DFT results

r2SCAN on r2SCAN+rVV10 geometries predicts that intact adsorbed 3-hexyne on (101) surface of α-cristobalite SiO2 with a single-silanol density of 4.9 nm⁻² (at a coverage of 0.61/nm²) has a change in the vacuum energy level from the adsorbate-free to the adsorbate-covered surface of -0.21 eV. r2SCAN on r2SCAN+rVV10 geometries gives reacted HCOOH (split into CHO2 (on Hf) and H (on O)) on bare monoclinic HfO2(-111) (coverage 0.76 per nm²) (remark: other products may be lower) a change in the vacuum energy level from the adsorbate-free to the adsorbate-covered surface of -0.31 eV.